DFT results

(0001)-oriented β-Si3N4 with 6.0 NH2 and 6.0 NH surface species per nm², band of the rock of NH2 bonded to Si (one mode per cell) at the reacting site after the step N-H* + SiMe3Cl → N-SiMe2Cl* + CH4, in-plane cell area of 1.5 nm²
functional: GGA-PBEsol
remark: not checked against measurements; the product may have lower forms
IIR per cell (E ⊥ surface): 8.2 km/mol

α-cristobalite SiO2(101) with 4.9 single silanols per nm², band of the wag of CH2 bonded to two C (mixed with the twist of CH2 bonded to C and N; rock of CH2 bonded to C and N; the lower in wavenumber of 2 such; one mode per cell) at the reacting site after the step O-H* + SiMe3(NC4H8) → O-SiMe2(NC4H8)* + CH4, 1.6 nm² cell
functional: rev-vdW-DF2
remark: not checked against measurements; the product may have lower forms
IIR per cell (E ⊥ surface): 5.0 km/mol

hydroxylated (0001) surface of α-Al2O3 at a bridging OH coverage of 15.3 nm⁻², band of the symmetric Mo-F stretch of F bonded to Mo (one mode per cell) at the reacting site before the step O-H* + (O)2MoF4* → (O)3MoF3* + HF (earlier: MoF6 binds at O-H and loses F as HF, then the grafted group loses F as HF to another O-H), in-plane cell area of 1.4 nm²
functional: rev-vdW-DF2
remark: not checked against measurements; less sure, as it couples to atoms that were held
IIR per cell (E ⊥ surface): 45 km/mol

clean Ir(111), band of the skeletal bend at N bonded to two C and two Ir (mixed with the skeletal bend at Ir bonded to 9 Ir and N; antisymmetric Ir-N stretch of N bonded to two C and two Ir; the 2nd highest in wavenumber of 3 such; one mode per cell) at the reacting site after the step Ti(NMe2)4 → Ti(NMe2)3* + NMe2*, in-plane cell area of 1.0 nm²
functional: r²SCAN+rVV10
remark: not checked against measurements; the product may have lower forms
IIR per cell (E ⊥ surface): 0.1 km/mol